Simulation summary

Q: What does DFT-HSE06 give for the (10-10) face of Mg3Y3Pt2Al in No. 189 (t_film = 19.3 Å) (remark: doubtful: it includes the strain energy of another functional's geometry)?
A: The surface energy is 1.23 J/m2.

Task: estimate the DFT-PBEsol result for the (10-11) face of TiPt2Al4 in No. 166 (t_film = 10.9 Å).
Answer: surface energy 1.89 J/m2

Q: What does N12 give for the (001) face of CeRuSn in No. 12 (t_film = 14.4 Å) (remark: doubtful: it includes the strain energy of another functional's geometry)?
A: The surface energy is 1.30 J/m2.

Q: What does DFT-r2SCAN give for the (100) surface of Ru5Ir4 in I4/mmm (16.1 Å film)?
A: The surface energy is 3.22 J/m2.

Q: What does HSE12s+SOC give for the (110) face of Sc2IrAg in No. 225 (t_film = 6.9 Å) (remark: doubtful: it includes the strain energy of another functional's geometry)?
A: The surface energy is 1.45 J/m2.

Task: estimate the DFT-HSE06 result for the (100) face of Hf5C4N in No. 12 (t_film = 18.7 Å) (remark: doubtful: it includes the strain energy of another functional's geometry).
Answer: surface energy 4.39 J/m2

Q: What does DFT-r2SCAN give for the (11-20) surface of MgCd3S2Se2 in R3m (4.2 Å film)?
A: The surface energy is 0.37 J/m2.

Q: What does DFT-HSE06 give for the (110) surface of AgTeSe4 in P2/c (11.9 Å film) (remark: doubtful: it includes the strain energy of another functional's geometry)?
A: The surface energy is 0.01 J/m2.

Q: What does DFT-r2SCAN give for the (0001) face of MnPt2Sn4 in No. 166 (t_film = 9.1 Å)?
A: The surface energy is 0.60 J/m2.

Task: estimate the DFT-HSE06 result for the (100) surface of InGa3N4 in I-42m (6.9 Å film).
Answer: surface energy 2.55 J/m2

Q: What does HISS give for the (100) face of ordered InP0.25As0.5Sb0.25 in No. 121 (t_film = 12.3 Å) (remark: doubtful: it includes the strain energy of another functional's geometry)?
A: The surface energy is 1.10 J/m2.

Task: estimate the PET-OMat-S (machine-learned potential) result for the (101) surface of ZrCo2Ni4 in I4/mmm (3.7 Å film).
Answer: surface energy 2.27 J/m2

Q: What does DFT-PBEsol give for the (100) face of Ni4Cu3Zn in No. 139 (t_film = 9.9 Å)?
A: The surface energy is 2.09 J/m2.

Task: estimate the DFT-r2SCAN result for the (101) surface of Sr3Co2O4Cl2 in I4/mmm (11.4 Å film).
Answer: surface energy 0.72 J/m2

Task: estimate the r2SCAN+SOC result for the (101) surface of TaNbC2 in I41/amd (8.0 Å film).
Answer: surface energy 2.41 J/m2

Task: estimate the DFT (LDA) result for the (11-20) face of RuTlF6 in No. 166 (t_film = 7.7 Å) (remark: doubtful: it includes the strain energy of another functional's geometry).
Answer: surface energy 0.21 J/m2

Q: What does WC give for the (0001) face of Co2GaGe2 in No. 164 (t_film = 4.7 Å) (remark: doubtful: it includes the strain energy of another functional's geometry)?
A: The surface energy is 1.14 J/m2.

Q: What does HISS give for the (110) face of RuIr3 in No. 123 (t_film = 5.7 Å) (remark: doubtful: it includes the strain energy of another functional's geometry)?
A: The surface energy is 3.82 J/m2.

Task: estimate the DFT-HSE06 result for the (100) face of Mg4PdAl in No. 97 (t_film = 10.1 Å) (remark: doubtful: it includes the strain energy of another functional's geometry).
Answer: surface energy 0.93 J/m2

Q: What does MACE-MPA-0 (machine-learned potential) give for the (11-20) face of ordered Hf0.5Zr0.5As0.5P0.5 in No. 164 (t_film = 9.2 Å)?
A: The surface energy is 1.54 J/m2.

Q: What does DFT-r2SCAN give for the (11-20) face of Pb4CdSTe4 in No. 166 (t_film = 6.6 Å)?
A: The surface energy is 0.39 J/m2.

Task: estimate the r2SCAN+SOC result for the (010) face of TaNb3Mo in No. 2 (t_film = 10.3 Å) (remark: doubtful: it includes the strain energy of another functional's geometry).
Answer: surface energy 2.56 J/m2

Q: What does DFT-r2SCAN give for the (101) face of Zr4CuAs in No. 124 (t_film = 4.1 Å)?
A: The surface energy is 1.63 J/m2.

Task: estimate the HISS result for the (100) face of ScW in No. 129 (t_film = 11.2 Å) (remark: doubtful: it includes the strain energy of another functional's geometry).
Answer: surface energy 2.42 J/m2

Q: What does PET-MAD-S 1.6 (machine-learned potential) give for the (101) face of Nb2Rh in No. 140 (t_film = 10.0 Å)?
A: The surface energy is 2.40 J/m2.

Q: What does r2SCAN+D3(BJ)-ATM give for the (110) face of Nb4Ru5Zn in No. 123 (t_film = 4.4 Å)?
A: The surface energy is 2.33 J/m2.

Task: estimate the SevenNet-0 (machine-learned potential) result for the (010) surface of K2BaCd2Te4 in C2/m (6.9 Å film).
Answer: surface energy 0.27 J/m2

Task: estimate the r2SCAN+D3(BJ)-ATM result for the (10-10) face of Sc3IrO in No. 167 (t_film = 3.5 Å) (remark: doubtful: it includes the strain energy of another functional's geometry).
Answer: surface energy 1.48 J/m2

Task: estimate the r2SCAN+D3(BJ)-ATM result for the (010) face of ScPd in No. 63 (t_film = 9.8 Å).
Answer: surface energy 1.36 J/m2

Task: estimate the optPBE-vdW result for the (010) face of MgCu2SiSe3Te in No. 8 (t_film = 8.2 Å) (remark: doubtful: it includes the strain energy of another functional's geometry).
Answer: surface energy 0.55 J/m2

Task: estimate the DFT-r2SCAN result for the (001) face of beryllium diphosphide in No. 92 (t_film = 17.0 Å).
Answer: surface energy 0.81 J/m2

Task: estimate the DFT-PBEsol result for the (100) face of SrRu2Ge2 in No. 139 (t_film = 8.6 Å).
Answer: surface energy 1.76 J/m2